Simulation summary

Formula	Symmetry	System	Functional	Remark	Result
ordered Sn0.2Ge0.8Te	Cm	+1.2% isotropic strain within the (001) plane	PBE	-	mean atomic volume 29.4 Å³/atom
KNbO3	Pm-3m	at the lattice parameters of RbNbO3	r2SCAN	doubtful	harmonic mean of the directional hole effective masses 1.547 m0